Calculated properties

cadmium pyroantimonate in No. 227, neutral antimony-site vacancy, 44-atom simulation cell
functional: GGA-PBEsol
calculated occupied-unoccupied gap: 0.000 eV